| compound | symmetry | system | method | magnetic moment of Zn in the lowest-energy state [Bohr magnetons] | relaxation volume Ω_rel of the lowest-energy state [Å³] | minimum Zn-Al distance in the ground state [angstrom] | minimum Zn-Ta distance in the ground state [angstrom] |
|---|---|---|---|---|---|---|---|
| Ta2AlC | P63/mmc | Zn migration by the interstitial mechanism | r2SCAN | 0 | 9.8 | 2.27 | 2.80 |